Simulation summary

## (110)-oriented sodium bismuthide surface (Fm-3m), slab thickness = 13.4 Å
HSE06 results
electron affinity (EA): 3.49 eV

## (010)-oriented AlBGaInSb4 surface (Cm), slab thickness = 10.7 Å
r2SCAN results
electron affinity (EA): 4.14 eV

## (010)-oriented ordered GeS0.5Te0.5 surface (Cm), slab thickness = 9.9 Å
LDA results
electron affinity (EA): 4.37 eV

## (11-20)-oriented Li2Na2SeTe surface (R3m), slab thickness = 7.1 Å
HSE06@PBE results
electron affinity (EA): 2.19 eV

## (11-20)-oriented AlGaO3 surface (R3c), slab thickness = 7.3 Å
RPBE results
electron affinity (EA): 4.51 eV

## ordered Hf0.5Zr0.5S2 (C2/m), 2D slab, 1 monolayer
LDA results
electron affinity (EA): 5.63 eV

## (110)-oriented chalcopyrite As2BeSi surface (I-42d), slab thickness = 15.1 Å
LAK results
electron affinity (EA): 4.64 eV

## zinc sulfide, slab cut parallel to the (10-10) plane, around 10 angstroms thick, outermost sulfur swapped out for tellurium
HSE06@PBE results
electron affinity (EA): 3.32 eV